Simulation summary

Crystal & Symmetry & Theory & avg. Bader vol. (C) [Å^3] & avg. Bader vol. (H) [Å^3] & avg. Bader vol. (O) [Å^3] & avg. Bader vol. (N) [Å^3] & avg. Bader vol. (I) [Å^3] \\
\hline
C$_{10}$H$_{12}$IN$_3$O & P-1 & r²SCAN+rVV10 & 10.1 & 5.1 & 19.9 & 13.7 & 52.0 \\